{"compound": "bare monoclinic HfO2(-111)", "system": "surface Hf atom (bonded to 6 O, and to N of the adsorbate; 0.8 Å below the adsorbate-free surface's top heavy atom) beside intact adsorbed SiH3(NiPr2), coverage 0.76 per nm²", "method": "r²SCAN ΔSCF on r²SCAN+rVV10 geometries", "remark": "its lab check passed, but had no case like this; at best metastable, as a reacted form is lower; less sure for a transition metal in a compound", "EB(Hf 4f7/2) − EB(substrate Hf 4f7/2) [eV]": -0.04, "Hf 4f7/2 core-level shift excluding final-state screening, relative to the same line of the substrate [eV]": -0.02, "final-state contribution to the Hf 4f7/2 core-level shift relative to the substrate peak [eV]": -0.02}